Simulation summary

Compound; Symmetry; Functional; Result
BaCdP; C2/m; r²SCAN+rVV10; "V_zz(Ba) -6.44 ×10²¹ V/m²; asymmetry parameter of the electric field gradient at Ba 0.52; magnitude of C_Q(Ba) 36.7 MHz; max. NQR freq. (Ba) 19.2 MHz; V_zz(Cd) 7.00 ×10²¹ V/m²; asymmetry parameter of the electric field gradient at Cd 0.80"
Hf2TiB2; Immm; r²SCAN; "unscreened free-electron (Drude) plasma energy 2.97 eV; minimum unscreened plasma energy over polarizations 2.51 eV; lowest plasmon energy 19.55 eV; solar absorptance of an opaque sample 45 %; luminous transmittance of a 10 nm thick film 22 %; hyperbolic bandwidth 0.00 eV"